{"formula": "amorphous Y2Si2O7 network", "case": "reaction Y-O + H2O → Y-OH + H-O of one molecule with one Y-O bond, at one 2.37 Å bond picked as typical, with the attacked Y bonded to 7 O, and the leaving O to 1 Si and 2 Y at angles of 87° and 129° to the bond, with the molecule beside it, before it reacts", "xc": "r²SCAN+rVV10", "remark": "a learned potential made the glass; other bonds change too", "q_Bader(attacked Y) [e]": 2.30, "AIM charge on the departing oxygen atom [e]": -1.55, "Bader charge q of the O from the incoming molecule [e]": -1.33, "atoms-in-molecules (AIM) net charge of the transferred hydrogen [e]": 0.65}